First-principles data

Crystal & Space group & Case & Theory & Remark & Result \\
\hline
SiH4 adsorbed on Si-terminated NiSi2(111) precovered with 7.8 CO per nm² & - & 1.15 nm² cell & optB88-vdW//rev-vdW-DF2 & the same calculation in rev-vdW-DF2 missed its lab check on clean surfaces; the surface itself rearranges; the layer rearranges into a lower form than its reference; an adsorbed state may be short-lived; the layer has a lower arrangement that the search missed; the layer is metastable & energy of adsorption (negative = exothermic) -0.42 eV; change in adsorbate binding energy from the clean surface (positive = weakened, negative = strengthened) -0.16 eV \\
MoO$_2$Br$_2$* dissociation to MoO$_2$Br* + Br* on Br/Mo(321) with an initial coverage of 6.3 Br atoms/nm² & - & surface cell area 1.11 nm² & harmonic transition-state theory on optB88-vdW//rev-vdW-DF2 & the same calculation in rev-vdW-DF2 missed its lab check on clean surfaces' barriers; the layer rearranges into a higher form than its reference, and a lower one may exist; the saddle has no imaginary mode on a rigid slab; may be too fast, as any rise to the separated fragments isn't counted & log10 k$_{fwd}$ (s⁻¹) at 200 °C 8.5; log10 k$_{fwd}$ (s⁻¹) at 300 °C 9.2; log10 k$_{fwd}$ (s⁻¹) at 400 °C 9.7 \\
Si vacancy with added 3 H near the interface of nitrided SiO2 on 4H-SiC(11-20) & - & d = 2.2 Å into 4H-SiC from interface 1 & r²SCAN & one site in one model; a broken-symmetry spin state; not checked against measurements & E$_b$ relative to 3 free H atoms (positive if bound), at fixed charge q = -1 12.49 eV \\
amorphous InGaZnO_x (In/Ga/Zn molar ratio 1/4/1) & - & 48 Ga atoms, defect-free quenched configuration #8 & HSE06 on r2SCAN geometries & such values missed their lab check; a learned potential made the glass & average absolute nuclear quadrupole coupling constant C_Q of ⁷¹Ga across all sites 17.1 MHz; mean absolute ⁷¹Ga quadrupolar coupling constant C_Q over the 30 sites coordinated by 4 O atoms 16.4 MHz; mean absolute ⁷¹Ga quadrupolar coupling constant C_Q over the 14 sites coordinated by 5 O atoms 16.6 MHz; mean absolute ⁷¹Ga quadrupolar coupling constant C_Q over the 4 sites coordinated by 6 O atoms 23.8 MHz \\
α-quartz SiO$_2$ & - & Ga substituting for Si paired with Mg substituting for Si, charge 0, spin 1/2, about C1 symmetry, nucleus: Si with 4 O at 1.58 to 1.72 Å, 2.42 Å from the atom with the most spin & r2SCAN on HSE06 geometries & the isotropic part lacks core polarization & isotropic ²⁹Si hyperfine parameter A$_{iso}$ 15.0 MHz; anisotropic HF interaction constant b for ²⁹Si (defined by A∥ = a + 2b) -0.59 MHz \\
h-BN & No. 194 & Si substituting for B paired with the B vacancy, at the measured lattice, charge 0, atom: Si with 3 N at 1.78 to 1.85 Å and 1 B at 2.00 Å, part of the defect & r²SCAN & - & ground-state q$_{Bader}$(Si) 2.53 e \\
the aqueous cleavage of the Ge-Si bond of GeH3-SiH3 (a cluster model of SiGe) by acid hydrolysis with H3O⁺ & - & 3 further explicit waters, etchant at 1 mol/L, direct path with no adduct & ωB97M-V/SMD//B3LYP-D4 & this method missed its lab check; the change with temperature is unreliable; ωB97M-V's barriers for Ge and SiGe are far above those from measured etch rates & Gibbs free energy barrier at 80 °C (largest rise from the reactants or any preceding minimum) 212.9 kJ/mol; per-bond log10 TST rate (rate in s⁻¹) for 1 M etchant at T = 80 °C -18.6; Gibbs free energy barrier at 160 °C (largest rise from the reactants or any preceding minimum) 226.1 kJ/mol; per-bond log10 TST rate (rate in s⁻¹) for 1 M etchant at T = 160 °C -14.3 \\
Ag at the Ir(111)/β-Si$_3$N$_4$(0001) coincidence interface & - & most open Ir site substituted (one solute per 1.60 nm²), 25:3 commensurate cells, misorientation 30°, Si$_3$N$_4$ strains 3.2% and 3.2% & r²SCAN & not checked against measurements; an idealized interface, with no sites tried inside the Si3N4 & energy of the segregated solute minus that of the solute on a substitutional site in bulk Ir -1.30 eV \\
beta-Ga$_2$O$_3$ & - & N substituting for O paired with a H interstitial, 3-coordinate O site, mean O–Ga bond length 1.87 Å, spin-only moments 1 μB (charge +1) and 0 μB (charge 0), charge +1 in a higher-lying local minimum & HSE06 & one charge is never the lowest (negative U); such barriers missed their lab check, and real ones can be far lower & E$_b$,n (classical, CC diagram, q = +1 before capture) 0.78 eV \\
amorphous InGaZnO_x (In/Ga/Zn molar ratio 3/1/1) & - & H atom (neighbours Zn at 1.63 Å (which has 3 O), In at 1.87 Å (5 O), In at 2.29 Å (5 O); nearest O at 2.44 and 2.55 Å) at interstitial H (charge -1; as H on metal; nearest metals Zn at 1.6 Å, In at 1.9 Å, In at 2.3 Å, Zn at 3.0 Å and Zn at 3.5 Å) & r²SCAN & such values missed their lab check, which had only other elements; a learned potential made the glass; usually not the lowest form at this charge & C_Q (e²qQ/h) of ²H 0.066 MHz; asymmetry parameter η of the electric field gradient tensor 0.54 \\
hydroxyl-covered monoclinic HfO$_2$(001) with a bridging OH density of 7.6 × 10¹⁴ cm⁻² & - & S atom (bonded to H and C, and to Hf of the surface; accepting an H bond from O) of intact adsorbed EtSH, adsorbate coverage of 0.95 per nm² & r2SCAN+rVV10 & - & r(S-H) 1.34 angstrom; r(S-C) 1.83 angstrom; d(S–Hf_surf) 2.87 angstrom; H···acceptor distance of the hydrogen bond accepted from O 2.53 angstrom; height above the topmost non-hydrogen atom of the adsorbate-free surface 1.5 angstrom \\
Nb$_2$N & No. 162 & Cl bound to the N vacancy, lowest-energy N site & r2SCAN+rVV10 on rescaled r2SCAN geometries & not checked against measurements; the lowest interstitial has a host atom off its site, which may take a high barrier to reach; in the undisturbed crystal it would dissolve less, bind to vacancies more strongly and perhaps move faster & log₁₀(N$_{vac}$/N$_{host}$) for a trapped Cl fraction of 0.5 at T = 100 °C -31.1; log₁₀(N$_{vac}$/N$_{host}$) for a trapped Cl fraction of 0.5 at T = 400 °C -17.1; log₁₀(N$_{vac}$/N$_{host}$) for a trapped Cl fraction of 0.5 at T = 800 °C -10.7 \\
the aqueous cleavage of the Ge-Si bond of Ge(SiH3)(OH)F-SiH3 (a cluster model of SiGe) by HF2⁻ & - & 3 further explicit waters, etchant at 1 mol/L, associative path & PBE0-D3(BJ)/SMD//B3LYP-D4 & this method missed its lab check & ΔG(separated reactants → reactant complex) at 25 °C 21.1 kJ/mol; free energy of intermediate 1 (adduct) at 25 °C with respect to the separated reactants 17.6 kJ/mol; Gibbs free energy of TS2 (Ge–Si bond cleavage) relative to the separated reactants at 25 °C 139.3 kJ/mol; relative Gibbs energy ΔG of INT2 (bond cleaved, incoming group bound to the central atom, 25 °C, separated reactants as zero) 130.4 kJ/mol; G(TS3, 2 H transfers) − ΣG(isolated reactants) at 25 °C 142.2 kJ/mol; product-complex free energy at 25 °C, referenced to the free reactants -6.4 kJ/mol \\
amorphous InZnO_x (In/Zn = 2/1) & - & O atom (bonded to 3 In and 1 Zn; 3.17 Å from the defect) at an O vacancy holding two H (charge 0; as two H on metals; the missing O was bonded to 4 In; nearest metals In at 2.1 Å, In at 2.3 Å, In at 2.4 Å, In at 2.8 Å and Zn at 3.7 Å) & r²SCAN & such values missed their lab check; a learned potential made the glass & ¹⁷O quadrupole coupling constant (C_Q) -1.95 MHz; asymmetry parameter η of the electric field gradient tensor 0.75 \\
Ru(CH3C(O)CHC(CH2)O)(acac) adsorbed on Al/Ru-terminated RuAl(110) & - & acac: acetylacetonate & rev-vdW-DF2 & - & minimum adsorbate–surface Ru–Al distance 2.46 angstrom; shortest adsorbate-surface Ru-Ru bond length 2.86 angstrom; minimum adsorbate–surface C–Ru distance 2.17 angstrom; minimum adsorbate–surface C–Al distance 2.43 angstrom; minimum adsorbate–surface O–Al distance 1.96 angstrom; minimum adsorbate–surface O–Ru distance 2.13 angstrom \\
ZnTe & - & Sb substituting for Zn, total spin moment of 0 μB in the +1 charge state and 1 μB in the 0 charge state & DD-r2SCAN & such values missed their lab check & E(q = +1, R$_{eq}$ of q = 0) − E(q = +1, R$_{eq}$ of q = +1) 0.68 eV; E(q = 0, R$_{eq}$ of q = +1) − E(q = 0, R$_{eq}$ of q = 0) 0.78 eV \\